DFT results

crystal	case	method	remark	result
conversion of surface-bound SiH4 to surface-bound SiH3 and one H adatom on Ru(10-15) with acac preadsorbed at an areal density of 1.8 nm⁻²	1.69 nm² cell, acac: acetylacetonate	rev-vdW-DF2	-	transition-state Si–H bond length for the bond being broken 2.00 Å; magnitude of the imaginary vibrational wavenumber at the saddle point, slab kept rigid 177 cm^-1; net QTAIM charge on the adsorbate in the transition state 0.13 e; E_ZPE(TS) − E_ZPE(IS) -0.02 eV
reaction Si3H8* → SiH3SiHSiH3* + H* on Ni/Si-terminated NiSi(111) precovered with 1.9 (EtCp) per nm²	supercell area of 1.54 nm²	rev-vdW-DF2	-	transition-state Si–H bond length for the bond being broken 1.90 Å; magnitude of the imaginary vibrational wavenumber at the saddle point, slab kept rigid 130 cm^-1; net QTAIM charge on the adsorbate in the transition state -0.42 e; E_ZPE(TS) − E_ZPE(IS) -0.02 eV
the reaction SiH3CH3* → SiH2CH3* + H* on Si-terminated MnP-type RhSi(011) (axes b < a < c) precovered with 4.4 PF3 per nm²	1.58 nm² cell	rev-vdW-DF2	-	transition-state Si–H bond length for the bond being broken 1.70 Å; magnitude of the imaginary vibrational wavenumber at the saddle point, slab kept rigid 55 cm^-1; net QTAIM charge on the adsorbate in the transition state 0.17 e; E_ZPE(TS) − E_ZPE(IS) -0.02 eV
surface step Si3H8* + F* → SiH3SiH2SiH2* + HF* on the Si-terminated (112) surface of tetragonal MoSi2 with 14.5 pre-adsorbed F per nm²	supercell area of 1.24 nm²	rev-vdW-DF2	the layer has a lower arrangement that the search missed; the barrier may be far too high, as the path may not begin at the reactant's lowest pose; the surface itself rearranges; the layer rearranges into a higher form than its reference, and a lower one may exist; may include a further rebuilding of the surface	transition-state Si–H bond length for the bond being broken 2.00 Å; dTS(H-F), forming bond 1.14 Å; magnitude of the imaginary vibrational wavenumber at the saddle point, slab kept rigid 555 cm^-1; net QTAIM charge on the adsorbate in the transition state -0.03 e; E_ZPE(TS) − E_ZPE(IS) -0.07 eV